Computed values

Mg2Zn intermetallic (P-62m), (10-10) surface plane, 9.3 Å film by PBE -> electronic DOS in a window of about ±0.2 eV centered on the Fermi energy 0.403 states/eV per atom
CuSnO2 (copper tin oxide) (P4mm) by PBE+D2 -> electronic DOS in a window of about ±0.2 eV centered on the Fermi energy 0.414 states/eV per atom, average vF 3.521 10⁵ m/s
anti-ThCr2Si2-type BiLa2O2 by r²SCAN (remark: doubtful) -> electronic DOS in a window of about ±0.2 eV centered on the Fermi energy 0.149 states/eV per atom
orthorhombic NiGe (Pnma), (001) surface, 5.8 Å film by PBE -> electronic DOS in a window of about ±0.2 eV centered on the Fermi energy 0.572 states/eV per atom
(100)-oriented TiSi2-type TiGe2 surface, 6.2 Å film by PBE+rVV10L -> electronic DOS in a window of about ±0.2 eV centered on the Fermi energy 0.863 states/eV per atom
CoCu intermetallic (P63/mmc), (10-10) surface plane, 6.4 Å film by PBEsol (remark: doubtful: the average over energy may be far from the value at the Fermi level itself, and can even change the other way) -> electronic DOS in a window of about ±0.2 eV centered on the Fermi energy 0.966 states/eV per atom, spin polarization near EF -66.17 %
Co2PdNi intermetallic (Pmmm) by PBE -> electronic DOS in a window of about ±0.2 eV centered on the Fermi energy 1.147 states/eV per atom, average vF 2.697 10⁵ m/s, spin polarization near EF -76.65 %, max. atomic spin moment ms 1.768 μ_B
Ni2TlS2 (nickel thallium sulfide) (I4/mmm) by LDA -> electronic DOS in a window of about ±0.2 eV centered on the Fermi energy 0.871 states/eV per atom